With r2SCAN+rVV10, we obtain for C12H10Br3N3O2 [P-1] an electron density of states mass of 5.7 m_e, an effective density of conduction states at 300 K of 3.4e+20 per cm³, a distance to the next conduction band of 0.11 eV, a hole mass of 8.1 m_e, a hole density of states mass of 7.4 m_e and an effective density of valence states at 300 K of 5.1e+20 per cm³.
With r2SCAN+rVV10, we obtain for BiCa3As [Pmmn] an electron density of states mass of 0.61 m_e, an effective density of conduction states at 300 K of 1.2e+19 per cm³, a distance to the next conduction band of 0.00 eV, a hole mass of 0.54 m_e, a hole density of states mass of 0.91 m_e and an effective density of valence states at 300 K of 2.2e+19 per cm³.